Crystal, Symmetry, System, Functional, Remark, Electron band mass [m0], measured
GaInO₃, "R32, no. 155", -, optB88-vdW, -, 0.16, -
ZrAg₂BaTe₄, "Cmm2, no. 35", under 4 GPa pressure, DFT (PBEsol), -, 0.32, -
ordered Sn₀.₂₅Ge₀.₂₅Si₀.₅O₂, "Cmm2, no. 35", biaxially strained by +0.8% in the (100) plane, DFT (PBEsol), -, 0.29, -
molybdenum(IV) selenide, -, nanosheet, GFN1-xTB (tight binding), -, 0.59, -
In2Ga4ScAlSe12, P1, +1.5% biaxial strain in the (010) plane, DFT (PBEsol), -, 0.18, -
cubic dipotassium hexachlororhenate, -, -, DFT (PBEsol), doubtful, 1.41, -
hafnium germanate, "P4̄2₁m, no. 113", -, DFT (PBEsol), -, 0.42, -
Ag₆SiWO₈, "R3, no. 146", -, DFT (PBE), -, 0.54, -
scandium orthoaluminate, "R3̄c, no. 167", -, DFT (PBEsol), -, 2.12, -
PdCs₂F₆, "Fm3̄m, no. 225", +2% axial strain in the [111] direction, DFT (PBEsol), -, 3.16, -
Mg4CdZnO6, P-3m1, -2% uniaxial strain along [11-20], DFT (PBEsol), -, 0.38, -
scandium orthoniobate, "P4̄m2, no. 115", -, DFT (PBE), doubtful, 0.64, -
AlGaIn₄P₆, "Cm, no. 8", +3% axial strain in the [100] direction, rVV10, -, 0.08, -
GeBiSb₃S₇, "P3m1, no. 156", -, r2SCAN meta-GGA, -, 0.23, -
ordered Hf₀.₄Zr₀.₆O₂, "I4/mmm, no. 139", biaxially strained by -1.5% in the (001) plane, r2SCAN meta-GGA, -, 0.85, -
HfSiC₂, "Cm, no. 8", -, DFT (PBE), doubtful, 0.73, -
AlBN₂, "P3m1, no. 156", biaxially strained by -3% in the (0001) plane, r2SCAN meta-GGA, -, 1.00, -
Hf₂BiKO₆, "Pmm2, no. 25", -, SCAN, -, 1.25, -
InScSe₂Te, "R3m, no. 160", -, PBE+D3(BJ), doubtful: the gap is so narrow that the bands may be inverted, 0.40, -
Zn₂MgTe₃, "P4̄m2, no. 115", strained +4.5% in shear between [100] and [001], DFT (PBE), -, 0.12, -
molybdic anhydride, "Ama2, no. 40", -, PBE+D3(BJ), doubtful, 0.91, -
HfMgSc₂O₆, "R3̄, no. 148", under 3 GPa pressure, r²SCAN+rVV10, doubtful, 1.41, -
B12PbSn, P4/mmm, -, PW91, doubtful, 0.27, -
La2YScO6, P3m1, -, DFT (PBE), -, 1.36, -
tungstia, "Cmcm, no. 63", -, r2SCAN meta-GGA, -, 0.38, "WO3 (P21/c): electron mass = 0.9 m_e (298 K, approximate value)"
TiGeO₄, "Pmmm, no. 47", -, PW91, -, 0.47, -
PbSi₂N₄, "I4̄2d, no. 122", -, DFT-LDA, -, 0.29, -
AlBNAs, "P3m1, no. 156", -, r2SCAN meta-GGA, -, 0.26, -
GeSi₂O₆, "C2, no. 5", biaxially strained by -1% in the (001) plane, mBJ, -, 0.63, -
AgNbS3, R3c, -, r2SCAN meta-GGA, -, 0.72, -
cotunnite-type strontium dihydride, -, -, WC, -, 0.57, -
orthorhombic tridymite (silicon(IV) oxide), "C222₁, no. 20", +3% axial strain in the [010] direction, revPBE, -, 0.56, "SiO2 (amorphous): electron mass = 0.5 m_e (film, tunnelling effective mass, thermally grown thin oxide, Fowler-Nordheim tunnelling)"